Compound & System & Theory & Remark & Bond length O-Ta [Å] & Bond length O-Ta (to the adsorbate) [Å] \\
\hline
amorphous Ta2O5 with 4.7 OH per nm² & surface O atom (bonded to Ta, and to Ta of the adsorbate; 1.3 Å below the adsorbate-free surface's top heavy atom) beside the adsorbed product of the step O-H* + Ta(NtBu)(NEt2)3 → O-Ta(NtBu)(NEt2)2* + HNEt2, coverage 0.79 per nm² & r2SCAN+rVV10 & one small patch, and a learned potential made the glass; the surface is metastable, as it has a lower form; the product may have lower forms & 1.82 & 2.14 \\